amorphous HfO2 with 6.7 OH per nm², reaction O-H* + HfCpCl3 → O-HfCl3* + CpH (HfCpCl3 = trichloro(cyclopentadienyl)hafnium) at a full inhibitor layer of (dimethylamino)trimethylsilane (bound by SiMe3(NMe2) + H* → SiC3H9* + C2H7N; 2.5 per nm²), less one molecule per cell,, 1.19 nm² cell, gas at 10 Pa
functional: transition-state theory on rev-vdW-DF2//r²SCAN+rVV10
remark: not checked against measurements; one patch of a glass that a learned potential made; with estimated vibrations
decadic logarithm of the rate coefficient in s⁻¹ for reaction out of the adsorbed state at 250 °C: 3.4

amorphous SiO2 with 4.1×10¹⁴ OH/cm², reaction O-H* + MoF6 → O-MoF5* + HF at a full inhibitor layer of butylphosphonic acid (bound by BuPO3H2 + OH* → PC4H10O3* + H2O; 3.4 per nm²), 1.45 nm² slab cell, gas phase at 10 Pa
functional: transition-state theory on optB88-vdW//r²SCAN+rVV10
remark: not checked against measurements; one patch of a glass that a learned potential made; the slab has a lower form; with estimated vibrations
decadic logarithm of the rate coefficient in s⁻¹ for reaction out of the adsorbed state at 400 °C: -7.3

a-Si3N4 surface bearing 4.3 NH2 groups and 4.3 NH groups per nm², reaction MoOF4 → MoOF3* + F* at a full inhibitor layer of acetic acid (bound by AcOH + NH2* → C2H3O2* + NH3; 4.3 per nm²), 1.16 nm² slab cell, gas phase at 10 Pa
functional: transition-state theory on rev-vdW-DF2//r²SCAN+rVV10
remark: not checked against measurements; from a constrained structure, not a true saddle; its edge-sharing tetrahedra may be unusually reactive; one patch of a glass that a learned potential made; the slab has a lower form; the true top may be higher; with estimated vibrations
decadic logarithm of the rate coefficient in s⁻¹ for reaction out of the adsorbed state at 400 °C: 2.6

Si(100)(2×1) saturated with one OH/H pair per dimer (all OH on one side of the row), reaction O-[C3H9Si]* + MoO2Cl2 → O-MoOCl2(O[C3H9Si])* at a full inhibitor layer of (dimethylamino)trimethylsilane (bound by SiMe3(NMe2) + H* → SiC3H9* + C2H7N; 3.4 per nm²), less one molecule per cell,, 1.18 nm² slab cell, gas phase at 10 Pa
functional: transition-state theory on rev-vdW-DF2//r²SCAN+rVV10
remark: not checked against measurements; with estimated vibrations
decadic logarithm of the rate coefficient in s⁻¹ for reaction out of the adsorbed state at 400 °C: 1.8

hydroxylated monoclinic ZrO2(-111), with 4.5 bridging OH per nm², reaction O-H* + MoOF4 → O-MoF4(OH)*, 1.33 nm² cell, gas at 10 Pa
functional: transition-state theory on ωB97M-V//r²SCAN+rVV10
remark: r2SCAN+rVV10 missed its lab check on sticking probabilities; includes a rearrangement of the surface; other bonds change too; with estimated vibrations
decadic logarithm of the rate coefficient in s⁻¹ for reaction out of the adsorbed state at 250 °C: -4.0

Cu native-oxide surrogate, Cu2O(100) with 5.6 bridging OH per square nanometer, reaction EtOH → OEt* + H* (by O-H scission; EtOH = ethanol), 1.43 nm² slab cell, gas phase at 10 Pa
functional: transition-state theory on optB88-vdW//r²SCAN+rVV10
remark: r2SCAN+rVV10 missed its lab check on sticking probabilities; with estimated vibrations
decadic logarithm of the rate coefficient in s⁻¹ for reaction out of the adsorbed state at 250 °C: 5.6

amorphous WO3 with 4.1 OH per nm² (a model of tungsten's native oxide), reaction O-H* + HfCp2Me2 → O-Hf(C5H5)Me2* + CpH (HfCp2Me2 = bis(cyclopentadienyl)dimethylhafnium), 1.46 nm² cell, gas at 10 Pa
functional: transition-state theory on optB88-vdW//r²SCAN+rVV10
remark: r2SCAN+rVV10 missed its lab check on sticking probabilities; a higher saddle may lie on the way; an unconfirmed saddle; one patch of a glass that a learned potential made; with estimated vibrations
decadic logarithm of the rate coefficient in s⁻¹ for reaction out of the adsorbed state at 250 °C: 1.3

amorphous Al2O3 with 7.2×10¹⁴ OH/cm², reaction O-H* + WF6 → O-WF5* + HF at a full inhibitor layer of aniline (bound by aniline + OH* → C6H6N* + H2O; 4.5 per nm²), 1.11 nm² slab cell, gas phase at 10 Pa
functional: transition-state theory on optB88-vdW//r²SCAN+rVV10
remark: not checked against measurements; a higher saddle may lie on the way; an unconfirmed saddle; one patch of a glass that a learned potential made; the slab has a lower form; with estimated vibrations
decadic logarithm of the rate coefficient in s⁻¹ for reaction out of the adsorbed state at 400 °C: -8.0

bare Ru(0001) surface, reaction Ru(EtCp)(NC4H4) → Ru(EtCp)* + NC4H4* (Ru(EtCp)(NC4H4) = (ethylcyclopentadienyl)(pyrrolyl)ruthenium) at a full inhibitor layer of bis(dimethylamino)dimethylsilane (bound by SiMe2(NMe2)2 → SiC6H17N2* + ½ H2; 1.9 per nm²), 1.57 nm² slab cell, gas phase at 10 Pa
functional: transition-state theory on optB88-vdW//r²SCAN+rVV10
remark: not checked against measurements; from a constrained structure, not a true saddle; the inhibitors move aside, over an unknown barrier; the top may be a constrained point on the way into the layer; with estimated vibrations
decadic logarithm of the rate coefficient in s⁻¹ for reaction out of the adsorbed state at 250 °C: -1.4

amorphous TiO2 with 4.1×10¹⁴ OH/cm², reaction [C5H6N]* + Ru(tmm)(CO)3 → [C5H6N]Ru(tmm)(CO)2* + CO (Ru(tmm)(CO)3 = tricarbonyl(trimethylenemethane)ruthenium) at a full inhibitor layer of pyridine (bound by pyridine + H* → C5H6N*; 1.4 per nm²), less one molecule per cell,, 1.46 nm² slab cell, gas phase at 10 Pa
functional: transition-state theory on rev-vdW-DF2//r²SCAN+rVV10
remark: not checked against measurements; an unconfirmed saddle; one patch of a glass that a learned potential made; with estimated vibrations
decadic logarithm of the rate coefficient in s⁻¹ for reaction out of the adsorbed state at 250 °C: -6.7

bare Mo(110), reaction [C4H9S]* + Mo(MeCp)(CO)2(NO) → [C4H9S]Mo(MeCp)(CO)(NO)* + CO (Mo(MeCp)(CO)2(NO) = dicarbonyl(methylcyclopentadienyl)(nitrosyl)molybdenum) at a full inhibitor layer of butanethiol (bound by BuSH → C4H9S* + ½ H2; 5.9 per nm²), less one molecule per cell,, 1.54 nm² cell, gas at 10 Pa
functional: transition-state theory on rev-vdW-DF2//r²SCAN+rVV10
remark: not checked against measurements; from a constrained structure, not a true saddle; the top may be a constrained point on the way into the layer; with estimated vibrations
decadic logarithm of the rate coefficient in s⁻¹ for reaction out of the adsorbed state at 250 °C: -9.4

bare Cu(111) surface, reaction Hf(NMe2)4 → Hf(NMe2)3* + NMe2* (Hf(NMe2)4 = tetrakis(dimethylamido)hafnium) at a full inhibitor layer of 1-hexyne (bound by BuCCH → C6H9* + ½ H2; 6.1 per nm²), less one molecule per cell,, 1.48 nm² slab cell, gas phase at 10 Pa
functional: transition-state theory on rev-vdW-DF2//r²SCAN+rVV10
remark: not checked against measurements; a surface atom is drawn up, over an unknown barrier; from a constrained structure, not a true saddle; its electronic state is in doubt; the inhibitors move aside, over an unknown barrier; with estimated vibrations
decadic logarithm of the rate coefficient in s⁻¹ for reaction out of the adsorbed state at 250 °C: -31.0

a-Si2N2O with mixed termination (1.7 NH2 + 3.4 OH + 3.4 NH per nm²), reaction N-H* + Ge2H6 → N-GeH2(GeH3)* + H2, 1.18 nm² slab cell, gas phase at 10 Pa
functional: transition-state theory on HSE06-D3(BJ)//r²SCAN+rVV10
remark: r2SCAN+rVV10 missed its lab check on sticking probabilities; its edge-sharing tetrahedra may be unusually reactive; one patch of a glass that a learned potential made; the slab has a lower form; with estimated vibrations
decadic logarithm of the rate coefficient in s⁻¹ for reaction out of the adsorbed state at 250 °C: -6.3

bare W(110) surface, reaction H2 → H* + H*, 1.13 nm² slab cell, gas phase at 10 Pa
functional: transition-state theory on rev-vdW-DF2//r²SCAN+rVV10
remark: r2SCAN+rVV10 missed its lab check on barriers; the adsorbed molecule has a nearly broken bond
decadic logarithm of the rate coefficient in s⁻¹ for reaction out of the adsorbed state at 250 °C: 13.0

native-oxide model for ruthenium consisting of a disordered RuO2 layer on Ru(0001) with 3.8 OH per square nanometre, reaction O-H* + Ru(tmm)(CO)3 → O-Ru(CO)3(tmm·H)* (Ru(tmm)(CO)3 = tricarbonyl(trimethylenemethane)ruthenium) at a full inhibitor layer of butanethiol (bound by BuSH + OH* → C4H9S* + H2O; 3.8 per nm²), less one molecule per cell,, 1.57 nm² slab cell, gas phase at 10 Pa
functional: transition-state theory on optB88-vdW//r²SCAN+rVV10
remark: not checked against measurements; a higher saddle may lie on the way; an unconfirmed saddle; its electronic state is in doubt; one patch of a glass that a learned potential made; the reference layer relaxed to a lower form; with estimated vibrations
decadic logarithm of the rate coefficient in s⁻¹ for reaction out of the adsorbed state at 250 °C: -4.9

amorphous InGaZnO4 with 6.9 OH per nm², reaction O-H* + Ru(tmm)(CO)3 → O-Ru(CO)3(tmm·H)* (Ru(tmm)(CO)3 = tricarbonyl(trimethylenemethane)ruthenium) at a full inhibitor layer of butanethiol (bound by BuSH + OH* → C4H9S* + H2O; 5.2 per nm²), 1.16 nm² cell, gas at 10 Pa
functional: transition-state theory on HSE06-D3(BJ)//r²SCAN+rVV10
remark: not checked against measurements; from a constrained structure, not a true saddle; one patch of a glass that a learned potential made; the slab has a lower form; with estimated vibrations
decadic logarithm of the rate coefficient in s⁻¹ for reaction out of the adsorbed state at 250 °C: -37.4

clean TiN(100), reaction CF3C2H4SH → C3H4F3S* + H* (by S-H scission, with the H going to the surface's N), 1.16 nm² slab cell, gas phase at 10 Pa
functional: transition-state theory on rev-vdW-DF2//r²SCAN+rVV10
remark: this method missed its lab check on sticking probabilities; with estimated vibrations
decadic logarithm of the rate coefficient in s⁻¹ for reaction out of the adsorbed state at 250 °C: 12.4